First-principles data

Task: estimate the DFT (LDA) result for P-site Se (next to 4 Al) in ordered In₀.₂₅Ga₀.₂₅Al₀.₅P (#17) (1 in 16) (remark: doubtful: it includes the strain energy of another functional's geometry).
Answer: substitution energy E_sub 0.52 eV

Q: What does DFT (r2SCAN) give for Br-site Cl in Rb₂PdI₂Br₄ (#139) (1 in 16)?
A: The substitution energy E_sub is -0.24 eV.

Task: estimate the DFT (r2SCAN) result for Zn-site Hg in CdZnGeO₄ (#74) (1 in 4).
Answer: substitution energy E_sub 3.20 eV

Task: estimate the hybrid DFT (HSE06) result for Ta-site Zr in Ta-Al compound TaAl₂ (#62) (1 in 8).
Answer: substitution energy E_sub -0.61 eV

Task: estimate the DFT (r2SCAN) result for Al-site Sn in Nb-Al compound Nb₄Al₃ (#65) (1 in 12).
Answer: substitution energy E_sub 1.13 eV

Q: What does DFT (r2SCAN) give for Au-site Cd (site 1 of 3) in Au-Cu compound Au₅Cu₃ (#65) (1 in 20)?
A: The substitution energy E_sub is -0.31 eV.

Q: What does hybrid DFT (HSE06) give for O-site N in rubidium ytterbium oxide RbYbO₂ (#166) (1 in 14) (remark: doubtful: it includes the strain energy of another functional's geometry)?
A: The substitution energy E_sub is 5.48 eV.

Task: estimate the DFT (r2SCAN) result for a substitutional Ge dopant (site 1 of 2) in aluminum (#213) (1 in 40).
Answer: substitution energy E_sub 0.50 eV